crystal & symmetry & method & result \\
\hline
MnMoN2 & Pbcm & r²SCAN & Mn-site Vzz -3.88 ×10²¹ V/m²; manganese electric field gradient (EFG) asymmetry parameter 0.03; Mn NQCC (absolute value) 31.0 MHz; maximum manganese nuclear quadrupole resonance (NQR) frequency 9.29 MHz; Mo-site Vzz -3.24 ×10²¹ V/m²; molybdenum electric field gradient (EFG) asymmetry parameter 0.16 \\
quadruple perovskite SmCu₃Fe₄O₁₂ & - & r2SCAN+U & Sm-site Vzz 0.00 ×10²¹ V/m²; Cu-site Vzz -13.2 ×10²¹ V/m²; copper electric field gradient (EFG) asymmetry parameter 0.28; Cu NQCC (absolute value) 70.4 MHz; maximum copper nuclear quadrupole resonance (NQR) frequency 35.6 MHz; Fe-site Vzz -0.70 ×10²¹ V/m² \\
YAu2Zn6 & P4/mmm & r²SCAN & Y-site Vzz 7.16 ×10²¹ V/m²; yttrium electric field gradient (EFG) asymmetry parameter 0.00 \\
CaPdGa₄ & Pmma & r²SCAN & Ca-site Vzz -1.39 ×10²¹ V/m²; calcium electric field gradient (EFG) asymmetry parameter 0.98; Ca NQCC (absolute value) 1.37 MHz; maximum calcium nuclear quadrupole resonance (NQR) frequency 0.263 MHz; Pd-site Vzz 2.03 ×10²¹ V/m²; palladium electric field gradient (EFG) asymmetry parameter 0.76 \\
CrV₃Se₆ & R3 & r²SCAN & Cr-site Vzz 0.35 ×10²¹ V/m²; chromium electric field gradient (EFG) asymmetry parameter 0.00; Cr NQCC (absolute value) 1.27 MHz; maximum chromium nuclear quadrupole resonance (NQR) frequency 0.637 MHz \\
Ti₃Si & Cmcm & r²SCAN & Si-site Vzz -1.45 ×10²¹ V/m²; silicon electric field gradient (EFG) asymmetry parameter 0.49 \\
Pd2CuGa & P4/mmm & r²SCAN & Pd-site Vzz -7.32 ×10²¹ V/m²; palladium electric field gradient (EFG) asymmetry parameter 0.46; Pd NQCC (absolute value) 117 MHz; maximum palladium nuclear quadrupole resonance (NQR) frequency 33.8 MHz; Cu-site Vzz -3.26 ×10²¹ V/m²; copper electric field gradient (EFG) asymmetry parameter 0.00 \\
RuRh₂Pd₂ & P3̄m1 & r²SCAN & Pd-site Vzz -0.33 ×10²¹ V/m²; palladium electric field gradient (EFG) asymmetry parameter 0.00; Pd NQCC (absolute value) 5.21 MHz; maximum palladium nuclear quadrupole resonance (NQR) frequency 1.56 MHz \\
GaCl₂F & Pnna & r2SCAN+rVV10 & Ga-site Vzz -12.6 ×10²¹ V/m²; gallium electric field gradient (EFG) asymmetry parameter 0.63; Ga NQCC (absolute value) 52.1 MHz; maximum gallium nuclear quadrupole resonance (NQR) frequency 27.7 MHz; Cl-site Vzz 21.8 ×10²¹ V/m²; chlorine electric field gradient (EFG) asymmetry parameter 0.03 \\
SrZnAsF & P4/nmm & r²SCAN & F-site Vzz 0.58 ×10²¹ V/m²; fluorine electric field gradient (EFG) asymmetry parameter 0.00 \\
LaNiAs & P6₃/mmc & r²SCAN & La-site Vzz -4.33 ×10²¹ V/m²; lanthanum electric field gradient (EFG) asymmetry parameter 0.00; La NQCC (absolute value) 21.6 MHz; maximum lanthanum nuclear quadrupole resonance (NQR) frequency 4.62 MHz; Ni-site Vzz 7.34 ×10²¹ V/m²; nickel electric field gradient (EFG) asymmetry parameter 0.00 \\
Cs₂PbSe₂S & C2/m & r2SCAN+rVV10 & Pb-site Vzz -28.0 ×10²¹ V/m²; lead electric field gradient (EFG) asymmetry parameter 0.86; S-site Vzz -14.2 ×10²¹ V/m²; sulfur electric field gradient (EFG) asymmetry parameter 0.36; S NQCC (absolute value) 23.8 MHz; maximum sulfur nuclear quadrupole resonance (NQR) frequency 12.1 MHz \\
CaCu2 & Imma & r²SCAN & Ca-site Vzz 0.39 ×10²¹ V/m²; calcium electric field gradient (EFG) asymmetry parameter 0.39; Ca NQCC (absolute value) 0.386 MHz; maximum calcium nuclear quadrupole resonance (NQR) frequency 0.081 MHz; Cu-site Vzz 2.51 ×10²¹ V/m²; copper electric field gradient (EFG) asymmetry parameter 0.43 \\
C₂H₄LiO₅P & P2₁/c & r2SCAN+rVV10 & Li-site Vzz 0.068 ×10²¹ V/m²; lithium electric field gradient (EFG) asymmetry parameter 0.89; Li NQCC (absolute value) 0.066 MHz; maximum lithium nuclear quadrupole resonance (NQR) frequency 0.037 MHz; P-site Vzz 4.13 ×10²¹ V/m²; phosphorus electric field gradient (EFG) asymmetry parameter 0.34 \\
SrMn2C2 & I4/mmm & r²SCAN & Sr-site Vzz -8.23 ×10²¹ V/m²; strontium electric field gradient (EFG) asymmetry parameter 0.00; Sr NQCC (absolute value) 60.7 MHz; maximum strontium nuclear quadrupole resonance (NQR) frequency 10.1 MHz; Mn-site Vzz 6.10 ×10²¹ V/m²; manganese electric field gradient (EFG) asymmetry parameter 0.00 \\
Mn₃Pd₄Ag & Pmmm & r²SCAN & Ag-site Vzz -2.97 ×10²¹ V/m²; silver electric field gradient (EFG) asymmetry parameter 0.91 \\
HfTa₅C₅ & C2/m & r²SCAN & Hf-site Vzz 3.51 ×10²¹ V/m²; hafnium electric field gradient (EFG) asymmetry parameter 0.90; Hf NQCC (absolute value) 286 MHz; maximum hafnium nuclear quadrupole resonance (NQR) frequency 56.0 MHz \\
RbPbSb & P6₃mc & r2SCAN+rVV10 & Sb-site Vzz -13.7 ×10²¹ V/m²; antimony electric field gradient (EFG) asymmetry parameter 0.00; Sb NQCC (absolute value) 181 MHz; maximum antimony nuclear quadrupole resonance (NQR) frequency 54.2 MHz \\
BaSiTeO6 & P-31c & r²SCAN & Te-site Vzz 2.93 ×10²¹ V/m²; tellurium electric field gradient (EFG) asymmetry parameter 0.00; O-site Vzz 10.1 ×10²¹ V/m²; oxygen electric field gradient (EFG) asymmetry parameter 0.62; O NQCC (absolute value) 6.27 MHz; maximum oxygen nuclear quadrupole resonance (NQR) frequency 1.76 MHz \\
HfSb & P2₁3 & r²SCAN & Hf-site Vzz 6.67 ×10²¹ V/m²; hafnium electric field gradient (EFG) asymmetry parameter 0.00; Hf NQCC (absolute value) 543 MHz; maximum hafnium nuclear quadrupole resonance (NQR) frequency 116 MHz; Sb-site Vzz -5.04 ×10²¹ V/m²; antimony electric field gradient (EFG) asymmetry parameter 0.00 \\
HfCoBN & P4/nmm & r²SCAN & Hf-site Vzz -27.5 ×10²¹ V/m²; hafnium electric field gradient (EFG) asymmetry parameter 0.00; Hf NQCC (absolute value) 2240 MHz; maximum hafnium nuclear quadrupole resonance (NQR) frequency 480 MHz; Co-site Vzz 5.32 ×10²¹ V/m²; cobalt electric field gradient (EFG) asymmetry parameter 0.01 \\
InSn & P4/mmm & r²SCAN & In-site Vzz 4.16 ×10²¹ V/m²; indium electric field gradient (EFG) asymmetry parameter 0.00; In NQCC (absolute value) 77.6 MHz; maximum indium nuclear quadrupole resonance (NQR) frequency 12.9 MHz; Sn-site Vzz 6.11 ×10²¹ V/m²; tin electric field gradient (EFG) asymmetry parameter 0.00 \\
Ce₂Sc₂Si₂C & I4/mmm & r²SCAN & C-site Vzz 0.60 ×10²¹ V/m²; carbon electric field gradient (EFG) asymmetry parameter 0.00 \\
SrCdInCl₅ & C2/c & r2SCAN+rVV10 & In-site Vzz 7.11 ×10²¹ V/m²; indium electric field gradient (EFG) asymmetry parameter 0.50; In NQCC (absolute value) 133 MHz; maximum indium nuclear quadrupole resonance (NQR) frequency 21.7 MHz \\
Li2SnGeBr6 & R3 & r2SCAN+rVV10 & Sn-site Vzz -7.99 ×10²¹ V/m²; tin electric field gradient (EFG) asymmetry parameter 0.00; Ge-site Vzz -4.40 ×10²¹ V/m²; germanium electric field gradient (EFG) asymmetry parameter 0.00; Ge NQCC (absolute value) 20.9 MHz; maximum germanium nuclear quadrupole resonance (NQR) frequency 3.48 MHz \\
SrBi₃Fe₃TiO₁₂ & R3 & r2SCAN+U & Sr-site Vzz 4.61 ×10²¹ V/m²; strontium electric field gradient (EFG) asymmetry parameter 0.00; Sr NQCC (absolute value) 34.0 MHz; maximum strontium nuclear quadrupole resonance (NQR) frequency 5.67 MHz; Ti-site Vzz 1.96 ×10²¹ V/m²; titanium electric field gradient (EFG) asymmetry parameter 0.00 \\
MoSi2-type Hf2Cu & I4/mmm & r²SCAN & Hf-site Vzz -1.06 ×10²¹ V/m²; hafnium electric field gradient (EFG) asymmetry parameter 0.00; Hf NQCC (absolute value) 86.3 MHz; maximum hafnium nuclear quadrupole resonance (NQR) frequency 18.5 MHz; Cu-site Vzz -4.03 ×10²¹ V/m²; copper electric field gradient (EFG) asymmetry parameter 0.00 \\
Bi2PaMoO8 & Cmmm & r²SCAN & Bi-site Vzz -19.9 ×10²¹ V/m²; bismuth electric field gradient (EFG) asymmetry parameter 0.13; Bi NQCC (absolute value) 203 MHz; maximum bismuth nuclear quadrupole resonance (NQR) frequency 33.7 MHz; Mo-site Vzz -20.6 ×10²¹ V/m²; molybdenum electric field gradient (EFG) asymmetry parameter 0.23 \\
AlW2MoO8 & P2/c & r2SCAN+U & Al-site Vzz -2.15 ×10²¹ V/m²; aluminum electric field gradient (EFG) asymmetry parameter 0.60; Al NQCC (absolute value) 7.62 MHz; maximum aluminum nuclear quadrupole resonance (NQR) frequency 2.15 MHz; W-site Vzz 5.33 ×10²¹ V/m²; tungsten electric field gradient (EFG) asymmetry parameter 0.51 \\
TiRhAl & P6₃/mmc & r²SCAN & Ti-site Vzz 1.32 ×10²¹ V/m²; titanium electric field gradient (EFG) asymmetry parameter 0.03; Ti NQCC (absolute value) 7.86 MHz; maximum titanium nuclear quadrupole resonance (NQR) frequency 1.68 MHz; Rh-site Vzz 6.83 ×10²¹ V/m²; rhodium electric field gradient (EFG) asymmetry parameter 0.00 \\
Zr₄NiAg & P4/mcc & r²SCAN & Zr-site Vzz -5.39 ×10²¹ V/m²; zirconium electric field gradient (EFG) asymmetry parameter 0.92; Zr NQCC (absolute value) 23.0 MHz; maximum zirconium nuclear quadrupole resonance (NQR) frequency 6.15 MHz; Ni-site Vzz 1.74 ×10²¹ V/m²; nickel electric field gradient (EFG) asymmetry parameter 0.00 \\
YSi & Cmcm & r²SCAN & Si-site Vzz -3.20 ×10²¹ V/m²; silicon electric field gradient (EFG) asymmetry parameter 0.68 \\